Calculated properties

a free-standing (-111) slab of monoclinic (P21/c) ZrO2 with 6 cation layers (with 2 H2O taken up on each face, doped with 1 Al for Zr and 1 interstitial H per 44 Å² cell, dopants in the outermost cation layer) was studied in r2SCAN+rVV10 (remark: not checked against measurements), where its mean Al ECoN equals 5.8, its average length of the bonds formed by aluminum equals 1.923 Å, its ⟨q_Bader⟩ of Al equals 2.52 e, its nearest Al–H separation equals 4.01 Å and its bond-vector change averaged over bonds far from the dopants equals 0.02 Å.
Within optB88-vdW//rev-vdW-DF2, adsorbed TiI4 on the Si-terminated (111) surface of C54-phase TiSi2 at a N(CH3)2 precoverage of 3.7 nm⁻² (slab area 1.36 × 10⁻¹⁴ cm² per cell) (remark: the same calculation in rev-vdW-DF2 missed its lab check on clean surfaces; an adsorbed state may be short-lived; it binds differently on the clean surface) is found to have a ΔE_ads relative to the clean surface (positive = weaker adsorption) of 0.42 eV.